First-principles data

A freestanding sheet of GeSSe (+2% in-plane biaxial strain) was studied in WC (remark: doubtful), where its electron affinity (EA) equals 6.31 eV. A freestanding sheet of NbOBrI was studied in DFT (PBEsol), where its electron affinity (EA) equals 4.80 eV. A sheet of SnO2 (+1% uniaxial strain in its plane, at right angles to a shortest lattice vector) was studied in DFT (PBEsol), where its electron affinity (EA) equals 5.59 eV. A freestanding sheet of GaSe (+1.5% in-plane biaxial strain) was studied in vdW-DF2, where its electron affinity (EA) equals 5.07 eV. A sheet of WSSe (-1.6% biaxial strain in its plane) was studied in PBE0@PBE (remark: doubtful), where its electron affinity (EA) equals 3.40 eV. A freestanding sheet of SnGePCl (+2.25% in-plane biaxial strain) was studied in LAK, where its electron affinity (EA) equals 4.40 eV. Within DFT-LDA, a freestanding sheet of WMoTe4 (+1.6% in-plane biaxial strain) is found to have an electron affinity (EA) of 4.03 eV. A freestanding sheet of MoTe2 was studied in DFT (r2SCAN), where its electron affinity (EA) equals 3.72 eV. Within DFT (PBE), a sheet of Sb2Te3 (+1% biaxial strain in its plane) is found to have an electron affinity (EA) of 4.49 eV. A freestanding sheet of ZnCdP2S6 (+2% in-plane biaxial strain) was studied in DFT (PBEsol), where its electron affinity (EA) equals 4.56 eV. Within DFT (PBEsol), a freestanding sheet of B2PN (+3% in-plane biaxial strain) is found to have an electron affinity (EA) of 3.40 eV. Within DFT (r2SCAN), a freestanding sheet of BSb is found to have an electron affinity (EA) of 4.22 eV. A freestanding sheet of In3GaTe2Se2 (+1% in-plane uniaxial strain perpendicular to the shortest lattice vector) was studied in SCAN (remark: doubtful), where its electron affinity (EA) equals 4.28 eV. Within HSE06@PBE, a sheet of GaTe is found to have an electron affinity (EA) of 3.22 eV. Within DFT (PBEsol), a sheet of W3S5Se (+2.25% uniaxial strain along a shortest lattice vector, other dimensions held) (remark: doubtful) is found to have an electron affinity (EA) of 3.80 eV. A sheet of ZnHgBr4 was studied in WC, where its electron affinity (EA) equals 4.45 eV. Within DFT-LDA, a freestanding sheet of HfZrS4 (-1% in-plane biaxial strain) is found to have an electron affinity (EA) of 5.54 eV. A freestanding sheet of Al6Se5S (+1% in-plane biaxial strain) was studied in HSEsol, where its electron affinity (EA) equals 3.79 eV. Within DFT (PBE), a freestanding sheet of WSe2 is found to have an electron affinity (EA) of 3.54 eV. A freestanding sheet of PtAsF (uniaxially strained in-plane by +3%, normal to a shortest lattice vector, remaining dimensions unchanged) was studied in DFT (PBE) (remark: doubtful), where its electron affinity (EA) equals 4.12 eV. A sheet of PtSSe was studied in DFT-LDA (remark: doubtful), where its electron affinity (EA) equals 5.02 eV. Within DFT (PBEsol), a freestanding sheet of HfZrSnS6 is found to have an electron affinity (EA) of 5.96 eV. A sheet of MoS2 (+4.5% biaxial strain in its plane) was studied in hybrid DFT (HSE06), where its electron affinity (EA) equals 4.80 eV. A freestanding sheet of SnSe2 (+6% in-plane biaxial strain) was studied in DFT (r2SCAN), where its electron affinity (EA) equals 5.51 eV. Within MS2, a freestanding sheet of GeC (uniaxial Δa/a_0 = +1.6%, with a the shortest lattice vector) is found to have an electron affinity (EA) of 2.68 eV. A freestanding sheet of PbO (at the lattice parameters of SnO) was studied in HSE06@PBE, where its electron affinity (EA) equals 2.27 eV. Within HSEsol, a freestanding sheet of BiSbSe3 (+3% in-plane biaxial strain) is found to have an electron affinity (EA) of 5.52 eV. A freestanding sheet of MoSeTe was studied in DFT (PBE) (remark: doubtful), where its electron affinity (EA) equals 3.52 eV. Within TPSS, a freestanding sheet of La2GeBr2 (+1.6% in-plane biaxial strain) is found to have an electron affinity (EA) of 4.20 eV. A freestanding sheet of CdCl2 was studied in DFT (PBEsol), where its electron affinity (EA) equals 3.91 eV. Within DFT (PBE), a sheet of SnSSe (remark: doubtful) is found to have an electron affinity (EA) of 5.45 eV. A freestanding sheet of Hf3TiSe8 (uniaxially strained in-plane by +1%, normal to a shortest lattice vector, remaining dimensions unchanged) was studied in DFT (PBE), where its electron affinity (EA) equals 5.23 eV.